Calculated properties

Within r2SCAN, under hydrostatic pressure, ordered Hf₀.₅Zr₁.₅C (space group P3̄m1) is found to have a bulk modulus K under hydrostatic loading of 124 GPa.